First-principles data

[r2SCAN meta-GGA] Ba₃TiTa₄O₁₅ (space group #127): mean atoms-in-molecules (AIM) charge on Ba = 1.63 e, mean atoms-in-molecules (AIM) charge on Ti = 2.38 e, mean atoms-in-molecules (AIM) charge on Ta = 3.04 e, mean atoms-in-molecules (AIM) charge on O = -1.30 e
[r²SCAN+rVV10] KCu₂VCl₈ (space group #2): maximum integrated spin magnetization within an atomic sphere = 1.02 Bohr magnetons